DFT results

Q: What does r2SCAN give for the Os vacancy in Os2Al3 in I4/mmm?
A: The Ω_rel (supercell size: 125 sites) is -1.0 Å³.

Q: What does DD-r2SCAN give for a defect pair of an interstitial H atom and a native N interstitial in wurtzite AlN in P6_3mc (in its lowest form at each charge) (remark: not checked against measurements)?
A: The relaxation volume in charge state -2 with the Fermi level at the valence band maximum is 13.0 Å³, the relaxation volume in charge state -2 with the Fermi level at the conduction band minimum is -1.0 Å³, the rate of change of the formation energy with equibiaxial tensile strain in (001), charge -2, Fermi level at the top of the valence band is -492 meV/%, the strain sensitivity of the defect formation energy under [100] uniaxial tensile stress, signed minimum over orientations (q = -2, Fermi level at VBM) is -176 meV/% and the max. dE_f/dε over orientations (uniaxial stress ∥ [100], tensile ε > 0, q = -2, E_F = E_VBM) is -175 meV/%.

Q: What does DD-r2SCAN give for Ga on Hf's site in HfZrO4 in Pc (an ordered alloy, in its lowest form at each charge) (remark: not checked against measurements)?
A: The relaxation volume in charge state -1 with the Fermi level at the valence band maximum is -0.5 Å³, the relaxation volume in charge state -1 with the Fermi level at the conduction band minimum is -2.6 Å³, the rate of change of the formation energy with equibiaxial tensile strain in (001), charge -1, Fermi level at the top of the valence band is 14 meV/% and the ∂E_form/∂ε for [100] uniaxial loading with free lateral relaxation, tensile strain positive, charge -1, Fermi energy at the VBM is 1 meV/%.

Task: estimate the r2SCAN result for C trapped at a vacancy of Ir in IrSi in Pnma (C next to 3 Si and 1 Ir) (remark: rough, from a coarse k-mesh).
Answer: relaxation volume 1.0 Å³

Q: What does PBEsol give for an Y-for-Ni substitution in B2 NiAl (remark: not checked against measurements)?
A: The relaxation volume is 20.7 Å³, the slope of the defect formation energy versus biaxial strain in the (001) plane (tensile positive) is -155 meV/% and the strain coefficient of the formation energy for uniaxial stress along [100], tension positive is -47 meV/%.

Q: What does r2SCAN give for a vacancy of C next to interstitial H in 4H-SiC in P63mc (in its lowest form at each charge) (remark: not checked against measurements)?
A: The relaxation volume in charge state +1 with the Fermi level at the valence band maximum is 1.6 Å³, the relaxation volume in charge state +1 with the Fermi level at the conduction band minimum is 2.0 Å³, the rate of change of the formation energy with equibiaxial tensile strain in (001), charge +1, Fermi level at the top of the valence band is 32 meV/%, the strain sensitivity of the defect formation energy under [100] uniaxial tensile stress, signed minimum over orientations (q = +1, Fermi level at VBM) is -17 meV/% and the max. dE_f/dε over orientations (uniaxial stress ∥ [100], tensile ε > 0, q = +1, E_F = E_VBM) is 72 meV/%.

Q: What does r2SCAN give for the ruthenium vacancy at a coherent twin boundary with (111) as the twin plane in Ru in Fm-3m?
A: The relaxation volume far from the fault is -3.7 Å³.

Q: What does DD-r2SCAN give for a vacancy of O in ZrSiO4 in I41/amd (in its lowest form at each charge) (remark: not checked against measurements)?
A: The relaxation volume in charge state +2 with the Fermi level at the valence band maximum is 2.3 Å³, the relaxation volume in charge state +2 with the Fermi level at the conduction band minimum is 10.9 Å³, the rate of change of the formation energy with equibiaxial tensile strain in (001), charge +2, Fermi level at the top of the valence band is -53 meV/%, the strain sensitivity of the defect formation energy under [100] uniaxial tensile stress, signed minimum over orientations (q = +2, Fermi level at VBM) is -112 meV/% and the max. dE_f/dε over orientations (uniaxial stress ∥ [100], tensile ε > 0, q = +2, E_F = E_VBM) is 62 meV/%.

Q: What does r2SCAN give for an Al-on-Ir antisite in Al3Ir in P6_3/mmc (remark: the crystal distorts easily, so it may depend on the cell; may depend on the cell's size)?
A: The Ω_rel (supercell size: 144 sites) is 3.6 Å³.

Task: estimate the HSE06 result for the As vacancy in zincblende GaAs in F-43m (in its lowest form at each charge).
Answer: relaxation volume in charge state +3 with the Fermi level at the valence band maximum 26.4 Å³, relaxation volume in charge state +3 with the Fermi level at the conduction band minimum 82.6 Å³, rate of change of the formation energy with equibiaxial tensile strain in (001), charge +3, Fermi level at the top of the valence band -136 meV/% and ∂E_form/∂ε for [110] uniaxial loading with free lateral relaxation, tensile strain positive, charge +3, Fermi energy at the VBM -67 meV/%

Q: What does DD-r2SCAN give for an interstitial Cu atom in low quartz (SiO2) (in its lowest form at each charge) (remark: not checked against measurements)?
A: The relaxation volume in charge state +2 with the Fermi level at the valence band maximum is 0.5 Å³ and the relaxation volume in charge state +2 with the Fermi level at the conduction band minimum is 41.8 Å³.

Task: estimate the PBEsol result for an interstitial C atom in β-Si3N4 in P6_3/m (in the lowest form on its migration path) (remark: not checked against measurements).
Answer: relaxation volume in charge state -2 with the Fermi level at the valence band maximum 8.9 Å³ and relaxation volume in charge state -2 with the Fermi level at the conduction band minimum 4.6 Å³

Task: estimate the DD-r2SCAN result for P on O's site in monoclinic HfO2 in P21/c (in its lowest form at each charge) (remark: not checked against measurements).
Answer: relaxation volume in charge state -1 with the Fermi level at the valence band maximum 4.7 Å³, relaxation volume in charge state -1 with the Fermi level at the conduction band minimum 3.5 Å³, rate of change of the formation energy with equibiaxial tensile strain in (001), charge -1, Fermi level at the top of the valence band -369 meV/% and ∂E_form/∂ε for [100] uniaxial loading with free lateral relaxation, tensile strain positive, charge -1, Fermi energy at the VBM -50 meV/%

Q: What does PBEsol give for an interstitial K atom in cubic In2O3 (in the lowest form on its migration path) (remark: a rival form or path lies close; not checked against measurements)?
A: The relaxation volume in charge state +1 with the Fermi level at the valence band maximum is 19.9 Å³ and the relaxation volume in charge state +1 with the Fermi level at the conduction band minimum is 25.2 Å³.

Task: estimate the r2SCAN result for interstitial Cu in alpha-Al2O3 in R-3c (in its lowest form at each charge) (remark: not checked against measurements).
Answer: relaxation volume in charge state +1 with the Fermi level at the valence band maximum 11.0 Å³, relaxation volume in charge state +1 with the Fermi level at the conduction band minimum 18.9 Å³, rate of change of the formation energy with equibiaxial tensile strain in (001), charge +1, Fermi level at the top of the valence band -97 meV/% and ∂E_form/∂ε for [100] uniaxial loading with free lateral relaxation, tensile strain positive, charge +1, Fermi energy at the VBM -34 meV/%

Task: estimate the DD-r2SCAN result for Al on Y's site in cubic Y2O3 in Ia-3 (in its lowest form at each charge) (remark: not checked against measurements).
Answer: relaxation volume in charge state -1 with the Fermi level at the valence band maximum -10.0 Å³ and relaxation volume in charge state -1 with the Fermi level at the conduction band minimum -14.6 Å³

Task: estimate the r2SCAN result for molybdenum antisite on the aluminum site paired with aluminum interstitial in Al5Mo in R-3c (lowest such form found).
Answer: Ω_rel (supercell size: 192 sites) 25.2 Å³

Task: estimate the HSE06 result for Be on a lattice site in diamond cubic Si in Fd-3m (in its lowest form at each charge).
Answer: relaxation volume in charge state -2 with the Fermi level at the valence band maximum -7.5 Å³, relaxation volume in charge state -2 with the Fermi level at the conduction band minimum -1.8 Å³, rate of change of the formation energy with equibiaxial tensile strain in (001), charge -2, Fermi level at the top of the valence band 58 meV/% and ∂E_form/∂ε for [110] uniaxial loading with free lateral relaxation, tensile strain positive, charge -2, Fermi energy at the VBM 27 meV/%

Task: estimate the DD-r2SCAN result for Mg on Zn's site next to interstitial O in InGaZnO4 in P2/m (with its cations ordered, in its lowest form at each charge) (remark: the pair may not be bound; not checked against measurements).
Answer: relaxation volume in charge state 0 7.9 Å³, formation energy sensitivity to equibiaxial tensile strain in the (001) plane for the defect with charge 0, ∂E_form/∂ε -133 meV/% and strain derivative of the defect formation energy under uniaxial tension along [100], charge state 0 -52 meV/%

Q: What does r2SCAN give for a defect pair of an O-for-N substitution and the B vacancy in BN in F-43m (in its lowest form at each charge) (remark: not checked against measurements)?
A: The relaxation volume in charge state 0 is 0.7 Å³, the formation energy sensitivity to equibiaxial tensile strain in the (001) plane for the defect with charge 0, ∂E_form/∂ε is -25 meV/%, the minimum ∂E_form/∂ε over orientations, uniaxial tension along [110] with lateral relaxation, charge state 0 is -38 meV/% and the strain sensitivity of the defect formation energy under [110] uniaxial tensile stress, signed maximum over orientations (q = 0) is 13 meV/%.

Task: estimate the r2SCAN result for Li on a lattice site in C in Fd-3m (in its lowest form at each charge) (remark: the spin is unsure).
Answer: relaxation volume in charge state 0 5.8 Å³, (dE_f/dε_∥)_min over orientations, (001) biaxial strain, tension positive, q = 0 -293 meV/%, upper bound over defect orientations of the formation energy change per unit tensile biaxial strain in the (001) plane, defect charge 0 -293 meV/%, minimum ∂E_form/∂ε over orientations, uniaxial tension along [110] with lateral relaxation, charge state 0 -151 meV/% and strain sensitivity of the defect formation energy under [110] uniaxial tensile stress, signed maximum over orientations (q = 0) -138 meV/%

Q: What does r2SCAN give for S on Si's site in NiSi2 in Fm-3m (remark: not checked against measurements)?
A: The relaxation volume is 4.2 Å³, the slope of the defect formation energy versus biaxial strain in the (001) plane (tensile positive) is -26 meV/% and the strain coefficient of the formation energy for uniaxial stress along [100], tension positive is -8 meV/%.

Q: What does r2SCAN give for an interstitial B atom in CoSi in P2_13?
A: The Ω_rel (supercell size: 216 sites) is 8.2 Å³, the d_min(defect–Si) is 1.95 Å and the net atomic charge of the B defect atom from Bader analysis is -1.65 e.

Task: estimate the RPBE result for Zr on Al's site in L12 Al3Sc in Pm-3m (remark: not checked against measurements).
Answer: relaxation volume 14.1 Å³, lower bound over defect orientations of the formation energy change per unit tensile biaxial strain in the (001) plane -129 meV/%, largest (most positive or least negative) strain derivative of the formation energy among defect orientations, (001) biaxial tension -85 meV/%, lowest slope of formation energy vs. tensile strain among defect orientations, uniaxial stress along [100] -71 meV/% and dE_f/dε for uniaxial stress ∥ [100] (ε > 0 in tension, max. over orientations) -35 meV/%